formula & case & theory & remark & ΔE_B(O 1s, initial state) with respect to the pristine-film O average [eV] & initial-state O 1s core-level shift (CLS) from the same atom's binding energy in the pristine structure [eV] \\
\hline
amorphous In-Zn mixed oxide with a molar In-to-Zn ratio of 2:1 & O atom (bonded to 2 In and 2 Zn; 3.56 Å from the defect) at interstitial H (charge -1; as H on metal; nearest metals In at 1.8 Å, In at 2.1 Å, In at 2.4 Å, Zn at 3.0 Å and Zn at 3.1 Å) & r2SCAN meta-GGA & not checked against measurements; a learned potential made the glass; usually not the lowest form at this charge; without the cell's charged background, about 0.2 eV higher per unit of positive charge; with the core hole its sign may differ & 0.07 & -0.23 \\
amorphous indium gallium zinc oxide with an atomic ratio of In:Ga:Zn = 1:2:1 & O atom (bonded to 1 In, 1 Ga and 1 Zn; 3.54 Å from the defect) at an O vacancy (charge +2; the missing O was bonded to 2 Ga and 1 Zn; nearest metals Zn at 2.1 Å, Ga at 2.3 Å, Ga at 2.9 Å, Ga at 3.0 Å and Zn at 3.7 Å) & r2SCAN meta-GGA & not checked against measurements; a learned potential made the glass; without the cell's charged background, about 0.2 eV higher per unit of positive charge; with the core hole its sign may differ & 0.33 & 0.07 \\
amorphous indium gallium zinc oxide with an atomic ratio of In:Ga:Zn = 2:3:1 & O atom (bonded to 1 In and 2 Ga; 3.73 Å from the defect) at interstitial H (charge +1; as a hydroxyl; nearest metals Ga at 2.4 Å, Ga at 2.5 Å, Ga at 2.9 Å, Ga at 2.9 Å and In at 3.4 Å) & r2SCAN meta-GGA & not checked against measurements; a learned potential made the glass; without the cell's charged background, about 0.2 eV higher per unit of positive charge; with the core hole its sign may differ & -0.07 & 0.25 \\
amorphous InGaZnO4 & O atom (bonded to 3 Ga; to 1 In and 2 Ga without the defect; 3.70 Å from the defect) at an O vacancy with one H 3.4 Å away (charge -1; as H on metal; the missing O was bonded to 3 In and 1 Ga; the metals nearest to the vacant site are Ga at 1.5 Å, Zn at 1.9 Å, Ga at 2.2 Å, Zn at 3.2 Å and Ga at 3.3 Å) & r2SCAN meta-GGA & not checked against measurements; a learned potential made the glass; metals trap two of the electrons, and in HSE06 such forms are almost never as stable as charge +1; without the cell's charged background, about 0.2 eV higher per unit of positive charge; with the core hole its sign may differ & -0.15 & -0.40 \\